DFT results

amorphous InGaZnO_x (In/Ga/Zn molar ratio 5/1/3), O atom (bonded to 3 In and 1 Zn; 3.13 Å from the defect) at an O vacancy holding one H (charge -1; as H on metal; the missing O was bonded to 1 Ga and 2 Zn; nearest metals Zn at 2.0 Å, Zn at 2.0 Å, Ga at 2.1 Å, In at 2.6 Å and Ga at 3.3 Å) / r2SCAN meta-GGA (remark: such values missed their lab check; a learned potential made the glass; metals trap two of the electrons, and in HSE06 such forms are almost never as stable as charge +1) / ¹⁷O C_Q 2.52 MHz / η (EFG) 0.34
Ag in Fm-3m, free-standing 0.48 nm diameter [110] nanowire, 3 atoms per repeat, 300 K, current along the wire / PBEsol + non-self-consistent spin-orbit coupling on rescaled r2SCAN geometries (remark: not checked against measurements) / G_ball 3.00 G₀ / area-specific ballistic conductance G_bal/A 1.33 ×10¹⁵ S/m² / conductance per unit cross section relative to bulk in the ballistic limit 1.44 / (σ/τ)/(σ/τ)_bulk at equal constant τ 1.13
Mo2N (molybdenum nitride) in I41/amd, Ru impurity, chemical potentials bounded by the elemental phases or spontaneous vacancy formation, competing compounds not considered / PBEsol on r2SCAN geometries (remark: not checked against measurements; the host's order may not be its lowest; the perfect host can distort, which makes this less sure; a lower, rearranged form of the interstitial may be missing; a lower, disordered structure isn't counted; this route is in doubt) / equilibrium activation energy for diffusion by the interstitial mechanism, relative to its most stable site (Mo-rich limit) 6.10 eV / equilibrium activation energy for diffusion by the interstitial mechanism, relative to its most stable site (N-rich limit) 6.39 eV
W in Im-3m, interstitial F (F_i) / r2SCAN meta-GGA / ΔV_rel, 216-site supercell 11.6 Å3 / d_min(defect–W) 2.02 Å / Bader net charge of the fluorine atom forming the defect -0.84 e
bare NiSi (010) substrate (Pnma axes, b < a, c), O atom (in C3NiO3; bonded to C; one of 3 alike) of reacted Ni(CO)4 (split into C3NiO3 (on Ni and Si) and CO (on Ni)), surface coverage 0.89 nm⁻² / r2SCAN ΔSCF on r2SCAN+rVV10 geometries (remark: not checked against measurements; the thin slab distorts; the surface is metastable, as it has a lower form; other products may be lower) / ΔEB(O 1s) relative to C-bonded O in Ni(CO)4 gas with the surface's pre-adsorption work function added -2.74 eV / initial-state contribution to the O 1s core-level shift relative to O bonded to C in gas-phase Ni(CO)4, with the work function of the adsorbate-free surface added -0.10 eV / final-state relaxation contribution to the O 1s chemical shift from oxygen bonded to carbon in the free Ni(CO)4 molecule, vacuum-referenced by adding the adsorbate-free surface's work function -2.64 eV
gaseous FeCl(CO)2, name: dicarbonylchloroiron / ωB97M-V//ωB97X-D3(BJ) (remark: not checked against measurements; spin-contaminated) / anion vertical detachment energy 2.38 eV
atomistic model 2 of SiO2 on the (001) surface of silicon, Si atom (bonded to 2 O at 1.59 to 1.61 Å, 1 Cl at 2.10 Å and 1 Si at 2.38 Å; bonded to the added Cl; 0.6 Å into the Si from the interface) at a regular Si-Si bond with added H and Cl (charge 0; 1.0 Å into the Si from the interface) in a stack / PBEsol ΔSCF on HSE06 geometries (remark: atoms' shifts narrowly missed their lab check; one small model of the interface; the frozen core made Si's shifts 12% too large in test molecules) / Si 2p core-level shift relative to the same atom in the defect-free structure 0.90 eV / contribution of initial-state effects to the silicon 2p XPS shift compared with the same atom without the defect 0.62 eV / final-state contribution to the Si 2p core-level shift relative to the same atom without the defect 0.28 eV
SiHI* → SiI* + H* step on the Ni-terminated δ-Ni2Si(100) slab (axes b < a < c) / harmonic transition-state theory on RPBE//rev-vdW-DF2 / log10 of the forward rate constant in s⁻¹ at 200 °C 10.9 / log10 of the forward rate constant in s⁻¹ at 300 °C 11.3 / log10 of the forward rate constant in s⁻¹ at 400 °C 11.6
bare a-InGaZnO4 surface, S atom (bonded to 2 H, and to Ga of the surface; donating an H bond to O) of intact adsorbed H2S, surface coverage 0.86 nm⁻² / HSE06 ΔSCF on r2SCAN+rVV10 geometries (remark: not checked against measurements; one small patch, and a learned potential made the glass; at best metastable, as a reacted form is lower) / S 2p3/2 binding energy shift relative to S bonded to 2 H in gas-phase H2S -0.51 eV
reconstruction of the F-bearing fluorinated (-111) facet of m-HfO2, with 1.5 O removed per nm² and 2 F put in place of each, A = 1.31 nm² per surface cell / HSE06//r2SCAN+rVV10 (remark: a rebuilt layer, which a real surface needn't reach) / surface-modification-induced change in vacuum level relative to the electrostatic potential at the slab center 0.22 eV
amorphous In-Zn-O with In:Zn = 1:3, O atom (bonded to 2 In and 2 Zn; 2.81 Å from the defect) at interstitial H (charge -1; as a hydroxyl; nearest metals Zn at 2.3 Å, Zn at 2.4 Å, In at 2.7 Å, Zn at 2.7 Å and Zn at 2.8 Å) / HSE06 on r2SCAN geometries (remark: such values missed their lab check; a learned potential made the glass; it may ionize in a larger cell; metals trap two of the electrons, and in HSE06 such forms are almost never as stable as charge +1) / ¹⁷O C_Q 2.04 MHz
gaseous MoO2H⁻, anion of: hydridodioxomolybdenum / ωB97M-V//ωB97X-D3(BJ) / 2S+1 (ground state) 3